Simulation summary

Formula; System; Theory; Remark; Adsorption energy before reaction (negative if bound) [eV]
F-covered monoclinic HfO₂(-111), 18.3 F atoms/nm²; ligand transfer F* + AlCl(CH3)2 → CH3* + AlFCl(CH3), which hands CH3 to a top Hf atom (originally bonded to 5 F and 3 O), surface unit cell of 1.31 nm²; r2SCAN+rVV10; "not checked against measurements; the starting site has a lower form; the surface is metastable, as it has a lower form"; -1.47